W2TeS3 in No. 160 was studied in r2SCAN+rVV10, where its formation energy equals -0.69 eV atom⁻¹.
MoTi3 in No. 71 was studied in r2SCAN, where its modulus of elasticity in shear equals 53 GPa and its modulus of elasticity in tension equals 141 GPa.